| formula | case | theory | remark | result |
|---|---|---|---|---|
| O-vacancy defect in a-InGaZnO₄ cooled at 270 K ps⁻¹ | model 8 (168 atoms/cell) | HSE06 (relaxed in HSE06) + transition-state theory with r2SCAN prefactors | a learned potential made the glass; not checked against measurements; corrected for the glass's own relaxation | log10 D_eff [cm²/s] (T = 100 °C, EF = CBM, trapping at q = 0) -18.3; log10 D_eff [cm²/s] (T = 200 °C, EF = CBM, trapping at q = 0) -14.6; log10 D_eff [cm²/s] (T = 300 °C, EF = CBM, trapping at q = 0) -12.3; log10 D_eff [cm²/s] (T = 400 °C, EF = CBM, trapping at q = 0) -10.7 |
| H interstitial in 2:1:1 (In:Ga:Zn) amorphous In-Ga-Zn oxide | model 4 (171 atoms/cell) | HISS + transition-state theory with r2SCAN prefactors | a learned potential made the glass; the activation energy is too high, to judge by measurements | base-10 logarithm of the defect diffusivity in cm²/s at 100 °C in the +1 charge state -18.7; base-10 logarithm of the defect diffusivity in cm²/s at 200 °C in the +1 charge state -15.2; base-10 logarithm of the defect diffusivity in cm²/s at 300 °C in the +1 charge state -12.9 |